compound & space group & case & method & result \\
\hline
Hf3Zn2In & P4/mmm & - & PBEsol & electronic DOS in a window of about ±0.2 eV centered on the Fermi energy 0.737 states/eV per atom; G_VRH 54.87 GPa; E_Hill 142.0 GPa; C11 165.9 GPa; C12 93.03 GPa; C13 87.32 GPa \\
La3CAs & Pm-3m & in the unit cell of La3CSb & r2SCAN & electronic DOS in a window of about ±0.2 eV centered on the Fermi energy 0.727 states/eV per atom; ħω_p (directional average) 4.271 eV; ρ_0λ averaged over transport directions 14.34 10⁻¹⁶ Ω m² \\
ZnTaPt2 & Pmm2 & - & LDA & electronic DOS in a window of about ±0.2 eV centered on the Fermi energy 0.564 states/eV per atom; average Fermi velocity 4.670 10⁵ m/s \\
Lu2SiSe & R-3m & - & r2SCAN & electronic DOS in a window of about ±0.2 eV centered on the Fermi energy 0.162 states/eV per atom; average Fermi velocity 5.690 10⁵ m/s; ħω_p (directional average) 2.444 eV; basal-plane Drude plasma energy ħω_p 2.575 eV; ħω_p,c 2.160 eV; ρ_0λ averaged over transport directions 51.25 10⁻¹⁶ Ω m² \\
Al4Se3S2 & C2/m & - & AM05 & electronic DOS in a window of about ±0.2 eV centered on the Fermi energy 0.235 states/eV per atom \\
Ti4InC2Se & P-6m2 & - & r2SCAN+SOC & electronic DOS in a window of about ±0.2 eV centered on the Fermi energy 0.261 states/eV per atom \\
HfTi3Pd2 & P4mm & - & r2SCAN & electronic DOS in a window of about ±0.2 eV centered on the Fermi energy 0.630 states/eV per atom; ħω_p (directional average) 4.248 eV; basal-plane Drude plasma energy ħω_p 4.595 eV; ħω_p,c 3.449 eV; ρ_0λ averaged over transport directions 12.22 10⁻¹⁶ Ω m²; ab-plane ρ × λ 10.71 10⁻¹⁶ Ω m² \\
WIr & Cmmm & - & rev-vdW-DF2 & electronic DOS in a window of about ±0.2 eV centered on the Fermi energy 0.716 states/eV per atom; average Fermi velocity 4.140 10⁵ m/s \\